First-principles data

Q: What does r2SCAN+rVV10 give for the band of the rock of CH3 bonded to C (the 3rd highest in wavenumber of 3 such; one mode per cell) at the reacting site after the step O-H* + Mo(NtBu)2(NMe2)2 → O-Mo(NtBu)2(NMe2)* + HNMe2 on α-cristobalite SiO2(101) with 4.9 single silanols per nm² (1.6 nm² cell) (remark: not checked against measurements; the product may have lower forms; less sure, as it couples to atoms that were held)?
A: The out-of-plane IR intensity per cell is 0.9 km/mol.